First-principles data

amorphous In-Ga-Zn oxide (In:Ga:Zn = 10:1:1), O atom (bonded to 2 In and 1 Ga; 2.83 Å from the defect) at an O vacancy holding two H (charge 0; as two H on metals; the missing O was bonded to 3 In; nearest metals In at 1.7 Å, In at 2.3 Å, In at 2.3 Å, In at 3.1 Å and In at 3.6 Å) | DFT (r2SCAN) (remark: not checked against measurements; a learned potential made the glass; with the core hole its sign may differ) | initial-state O 1s binding-energy shift (relative to its element's mean in the defect-free film) 0.72 eV | initial-state O 1s binding-energy shift (relative to the same atom without the defect) -0.14 eV
amorphous InGaZnO4 (cooled at 270 K/ps), O atom (bonded to 3 In; 3.07 Å from the defect) at an O vacancy (charge +2; the missing O was bonded to 1 In, 1 Ga and 2 Zn; nearest metals In at 2.2 Å, Ga at 2.4 Å, Zn at 2.4 Å, Zn at 2.5 Å and In at 3.6 Å) | DFT (r2SCAN) (remark: not checked against measurements; a learned potential made the glass; without the cell's charged background, about 0.2 eV higher per unit of positive charge; with the core hole its sign may differ) | initial-state O 1s binding-energy shift (relative to its element's mean in the defect-free film) 0.13 eV | initial-state O 1s binding-energy shift (relative to the same atom without the defect) 0.24 eV
a-InGaZnO (In:Ga:Zn = 2:1:1), O atom (neighbours Ga at 1.86 Å (which has 4 O), Ga at 1.94 Å (5 O), Ga at 2.13 Å (5 O), Zn at 2.17 Å (5 O); 3.79 Å from the defect) at an O vacancy holding one H (charge +1; as H on metal; the missing O was bonded to 1 In, 1 Ga and 2 Zn; nearest metals In at 1.9 Å, Zn at 2.0 Å, Zn at 2.1 Å, Ga at 2.2 Å and Ga at 3.6 Å) | DFT (r2SCAN) (remark: not checked against measurements; a learned potential made the glass; without the cell's charged background, about 0.2 eV higher per unit of positive charge; with the core hole its sign may differ) | initial-state O 1s binding-energy shift (relative to its element's mean in the defect-free film) 0.05 eV | initial-state O 1s binding-energy shift (relative to the same atom without the defect) -0.53 eV
amorphous In-Ga-Zn oxide (In:Ga:Zn = 1:1:4), O atom (bonded to 2 In and 2 Zn; 2.80 Å from the defect) at an O vacancy (charge 0; the missing O was bonded to 1 Ga and 2 Zn; nearest metals Zn at 1.5 Å, Ga at 1.6 Å, Zn at 1.8 Å, Zn at 3.4 Å and In at 3.6 Å) | DFT (r2SCAN) (remark: not checked against measurements; a learned potential made the glass; with the core hole its sign may differ) | initial-state O 1s binding-energy shift (relative to its element's mean in the defect-free film) 0.21 eV | initial-state O 1s binding-energy shift (relative to the same atom without the defect) 0.10 eV
a-InGaZnO (In:Ga:Zn = 2:3:1), O atom (bonded to 1 In and 2 Ga; 2.37 Å from the defect) at an O vacancy (charge +2; the missing O was bonded to 1 In and 2 Ga; nearest metals In at 2.1 Å, Ga at 2.3 Å, Ga at 2.5 Å, Ga at 2.6 Å and Ga at 3.5 Å) | DFT (r2SCAN) (remark: not checked against measurements; a learned potential made the glass; without the cell's charged background, about 0.2 eV higher per unit of positive charge; with the core hole its sign may differ) | initial-state O 1s binding-energy shift (relative to its element's mean in the defect-free film) 0.13 eV | initial-state O 1s binding-energy shift (relative to the same atom without the defect) 0.07 eV
amorphous In-Ga-Zn oxide (In:Ga:Zn = 3:1:1), O atom (bonded to 4 In; 3.98 Å from the defect) at interstitial H (charge -1; as H on metal; nearest metals Ga at 1.7 Å, In at 1.8 Å, Zn at 2.7 Å, In at 3.2 Å and In at 3.3 Å) | DFT (r2SCAN) (remark: not checked against measurements; a learned potential made the glass; usually not the lowest form at this charge; without the cell's charged background, about 0.2 eV higher per unit of positive charge; with the core hole its sign may differ) | initial-state O 1s binding-energy shift (relative to its element's mean in the defect-free film) 0.28 eV | initial-state O 1s binding-energy shift (relative to the same atom without the defect) -0.10 eV
a-InGaZnO (In:Ga:Zn = 4:2:3), O atom (bonded to 2 In and 2 Zn; 3.03 Å from the defect) at an O vacancy holding one H (charge +1; as H on metal; the missing O was bonded to 1 In, 1 Ga and 2 Zn; nearest metals Zn at 1.9 Å, Zn at 2.0 Å, Ga at 2.9 Å, Ga at 3.0 Å and In at 3.7 Å) | DFT (r2SCAN) (remark: not checked against measurements; a learned potential made the glass; includes a lasting rearrangement of the glass; without the cell's charged background, about 0.2 eV higher per unit of positive charge; with the core hole its sign may differ) | initial-state O 1s binding-energy shift (relative to its element's mean in the defect-free film) 0.16 eV | initial-state O 1s binding-energy shift (relative to the same atom without the defect) -0.03 eV
amorphous In-Zn oxide (In:Zn = 1:1), O atom (bonded to 3 In and 1 Zn; 2.80 Å from the defect) at an O vacancy (charge 0; the missing O was bonded to 2 In and 2 Zn; nearest metals Zn at 1.6 Å, In at 2.0 Å, Zn at 2.1 Å, In at 2.3 Å and Zn at 3.4 Å) | DFT (r2SCAN) (remark: not checked against measurements; a learned potential made the glass; it may ionize in a larger cell; with the core hole its sign may differ) | initial-state O 1s binding-energy shift (relative to its element's mean in the defect-free film) -0.21 eV | initial-state O 1s binding-energy shift (relative to the same atom without the defect) 0.15 eV
amorphous In-Ga oxide (In:Ga = 3:1), O atom (bonded to 2 In and 1 Ga; 3.65 Å from the defect) at interstitial H (charge -1; as a hydroxyl; nearest metals In at 2.6 Å, In at 2.8 Å, In at 2.8 Å, In at 2.9 Å and Ga at 3.0 Å) | DFT (r2SCAN) (remark: not checked against measurements; a learned potential made the glass; the structure isn't a minimum in HSE06; it may ionize in a larger cell; metals trap two of the electrons, and in HSE06 such forms are almost never as stable as charge +1; includes a lasting rearrangement of the glass; without the cell's charged background, about 0.2 eV higher per unit of positive charge; with the core hole its sign may differ) | initial-state O 1s binding-energy shift (relative to its element's mean in the defect-free film) 0.19 eV | initial-state O 1s binding-energy shift (relative to the same atom without the defect) -0.23 eV
a-InGaZnO (In:Ga:Zn = 1:3:2), O atom (bonded to 3 Ga; 3.02 Å from the defect) at an O vacancy holding one H (charge -1; as H on metal; the missing O was bonded to 1 In, 1 Ga and 2 Zn; nearest metals Zn at 1.4 Å, Ga at 1.6 Å, Zn at 2.3 Å, In at 2.4 Å and Ga at 3.4 Å) | DFT (r2SCAN) (remark: not checked against measurements; a learned potential made the glass; it may ionize in a larger cell; metals trap two of the electrons, and in HSE06 such forms are almost never as stable as charge +1; without the cell's charged background, about 0.2 eV higher per unit of positive charge; with the core hole its sign may differ) | initial-state O 1s binding-energy shift (relative to its element's mean in the defect-free film) 0.48 eV | initial-state O 1s binding-energy shift (relative to the same atom without the defect) -0.56 eV
a-InGaZnO (In:Ga:Zn = 1:4:1), O atom (bonded to 3 Ga; 3.97 Å from the defect) at interstitial H (charge +1; as a hydroxyl; nearest metals Ga at 2.3 Å, Zn at 2.5 Å, Ga at 2.5 Å, Ga at 2.5 Å and Zn at 2.8 Å) | DFT (r2SCAN) (remark: not checked against measurements; a learned potential made the glass; without the cell's charged background, about 0.2 eV higher per unit of positive charge; with the core hole its sign may differ) | initial-state O 1s binding-energy shift (relative to its element's mean in the defect-free film) -0.46 eV | initial-state O 1s binding-energy shift (relative to the same atom without the defect) 0.07 eV
a-InGaZnO (In:Ga:Zn = 5:1:6), O atom (bonded to 1 In, 1 Ga and 1 Zn; 2.50 Å from the defect) at an O vacancy holding one H (charge -1; as H on metal; the missing O was bonded to 1 In, 1 Ga and 1 Zn; nearest metals Ga at 1.6 Å, In at 2.2 Å, Zn at 2.9 Å, In at 3.3 Å and In at 3.5 Å) | DFT (r2SCAN) (remark: not checked against measurements; a learned potential made the glass; it may ionize in a larger cell; metals trap two of the electrons, and in HSE06 such forms are almost never as stable as charge +1; without the cell's charged background, about 0.2 eV higher per unit of positive charge; with the core hole its sign may differ) | initial-state O 1s binding-energy shift (relative to its element's mean in the defect-free film) 0.10 eV | initial-state O 1s binding-energy shift (relative to the same atom without the defect) -0.24 eV
a-InGaZnO (In:Ga:Zn = 2:1:2), O atom (bonded to 1 Ga and 3 Zn; 2.64 Å from the defect) at an O vacancy holding one H (charge +1; as H on metal; the missing O was bonded to 2 In and 2 Zn; nearest metals Zn at 1.8 Å, Zn at 1.9 Å, In at 2.2 Å, In at 2.6 Å and Ga at 3.4 Å) | DFT (r2SCAN) (remark: not checked against measurements; a learned potential made the glass; without the cell's charged background, about 0.2 eV higher per unit of positive charge; with the core hole its sign may differ) | initial-state O 1s binding-energy shift (relative to its element's mean in the defect-free film) 0.61 eV | initial-state O 1s binding-energy shift (relative to the same atom without the defect) 0.02 eV
a-Ga-Zn-O (cation ratio Ga:Zn = 1:1), O atom (bonded to 4 Zn; 3.04 Å from the defect) at an O vacancy holding one H (charge +1; as H on metal; the missing O was bonded to 2 Ga and 2 Zn; nearest metals Zn at 1.8 Å, Zn at 2.0 Å, Ga at 2.5 Å, Zn at 3.0 Å and Ga at 3.0 Å) | DFT (r2SCAN) (remark: not checked against measurements; a learned potential made the glass; without the cell's charged background, about 0.2 eV higher per unit of positive charge; with the core hole its sign may differ) | initial-state O 1s binding-energy shift (relative to its element's mean in the defect-free film) -0.43 eV | initial-state O 1s binding-energy shift (relative to the same atom without the defect) -0.12 eV
a-In-Zn-O (cation ratio In:Zn = 1:2), O atom (bonded to 1 In and 4 Zn; to 1 In and 3 Zn without the defect; 3.25 Å from the defect) at interstitial H (charge -1; as a hydroxyl; nearest metals Zn at 2.3 Å, Zn at 2.6 Å, Zn at 2.6 Å, Zn at 2.6 Å and Zn at 2.7 Å) | DFT (r2SCAN) (remark: not checked against measurements; a learned potential made the glass; it may ionize in a larger cell; metals trap two of the electrons, and in HSE06 such forms are almost never as stable as charge +1; without the cell's charged background, about 0.2 eV higher per unit of positive charge; with the core hole its sign may differ) | initial-state O 1s binding-energy shift (relative to its element's mean in the defect-free film) -0.07 eV | initial-state O 1s binding-energy shift (relative to the same atom without the defect) 0.26 eV
a-InGaZnO (In:Ga:Zn = 1:3:6), O atom (bonded to 1 Ga and 2 Zn; 3.24 Å from the defect) at interstitial H (charge +1; as a hydroxyl; nearest metals Zn at 2.5 Å, Zn at 2.5 Å, Zn at 2.5 Å, In at 2.6 Å and Zn at 3.1 Å) | DFT (r2SCAN) (remark: not checked against measurements; a learned potential made the glass; without the cell's charged background, about 0.2 eV higher per unit of positive charge; with the core hole its sign may differ) | initial-state O 1s binding-energy shift (relative to its element's mean in the defect-free film) -0.10 eV | initial-state O 1s binding-energy shift (relative to the same atom without the defect) 0.21 eV
a-Ga-Zn-O (cation ratio Ga:Zn = 1:5), O atom (bonded to 3 Zn; 3.82 Å from the defect) at interstitial H (charge -1; as a hydroxyl; nearest metals Zn at 2.4 Å, Zn at 2.4 Å, Zn at 2.6 Å, Zn at 2.6 Å and Zn at 2.7 Å) | DFT (r2SCAN) (remark: not checked against measurements; a learned potential made the glass; metals trap two of the electrons, and in HSE06 such forms are almost never as stable as charge +1; includes a lasting rearrangement of the glass; without the cell's charged background, about 0.2 eV higher per unit of positive charge; with the core hole its sign may differ) | initial-state O 1s binding-energy shift (relative to its element's mean in the defect-free film) -0.59 eV | initial-state O 1s binding-energy shift (relative to the same atom without the defect) -0.37 eV